Within vdW-DF-cx, Rb2LiSb (F-43m, no. 216) is found to have a formation enthalpy of -0.5 eV atom⁻¹. CoNi2InSb (P3m1, no. 156) was studied in r²SCAN+rVV10, where its formation enthalpy equals 0.0 eV atom⁻¹. CaAgSbO4 (I-4, no. 82) was studied in RPA@r²SCAN (remark: doubtful: it includes the strain energy of another functional's geometry), where its formation enthalpy equals -1.6 eV atom⁻¹. CaSrAgGa (F-43m, no. 216) was studied in LDA, where its formation enthalpy equals -0.3 eV atom⁻¹. HfNbGaC (P-3m1, no. 164) was studied in r²SCAN+SOC, where its formation enthalpy equals -0.8 eV atom⁻¹. CuAuZnSnSe4 (I-4) was studied in PET-MAD-S 1.6 (machine-learned potential), where its formation enthalpy equals -0.4 eV atom⁻¹. Within HSE06, CdGe2O5 (C2/c, no. 15) is found to have a formation enthalpy of -1.6 eV atom⁻¹. Within MACE-MPA-0 (machine-learned potential), SrCoRuGe2 (I-4m2) is found to have a formation enthalpy of -0.5 eV atom⁻¹. Within PBEsol, C3Si5 (R3m, no. 160) is found to have a formation enthalpy of 0.0 eV atom⁻¹. Within BEEF-vdW, In3AlAs2Sb2 (Cmm2, no. 35) is found to have a formation enthalpy of -0.2 eV atom⁻¹. ordered Mg0.2Cd0.8O (I4/m, no. 87) was studied in SevenNet-l3i5 (machine-learned potential), where its formation enthalpy equals -1.3 eV atom⁻¹. Within HSE06, CsKCd2SPo2 (Cm, no. 8) is found to have a formation enthalpy of -0.9 eV atom⁻¹.